DFT results

DFT-PBEsol run on tetragonal Ag2S2Sr [I41/amd, no. 141] finished: mean electronic dielectric constant ε∞ = 6.744, zero-frequency electronic refractive index (directional average) = 2.597